DFT results

When an O atom (bonded to H and C) of gaseous ethanol (EtOH) (isolated molecule) is calculated with r2SCAN+rVV10, the bond length O-H is 0.96 Å and the bond length O-C is 1.43 Å.
When an O atom (bonded to H and C) of intact adsorbed EtCOOH on bare Rh(111) (coverage 1.01 per nm²) is calculated with r2SCAN+rVV10, the bond length O-H is 1.00 Å, the bond length O-C is 1.31 Å and the height above the adsorbate-free surface's top heavy atom is 3.0 Å.
We ran r2SCAN+rVV10 on a surface O atom (bonded to H and Si, and to Mo of the adsorbate; 0.3 Å below the adsorbate-free surface's top heavy atom) beside the adsorbed product of the step O-MoOCl3* + H → O-MoOCl2* + HCl (earlier: MoOCl4 binds at O-H and loses Cl as HCl) on hydroxylated α-cristobalite SiO2(101) (single silanols, 4.9 OH/nm²) (adsorbed at a surface density of 0.61 × 10¹⁴ per cm²) (remark: the product may have lower forms) and found that its bond length O-H is 0.97 Å, its bond length O-Si is 1.67 Å and its bond length O-Mo (to the adsorbate) is 2.35 Å.
When an O atom (bonded to H and C) of intact adsorbed CF3COOH on clean (111) surface of copper (adsorbed at a surface density of 1.14 × 10¹⁴ per cm²) is calculated with r2SCAN+rVV10, the bond length O-H is 1.00 Å, the bond length O-C is 1.30 Å and the height above the adsorbate-free surface's top heavy atom is 3.0 Å.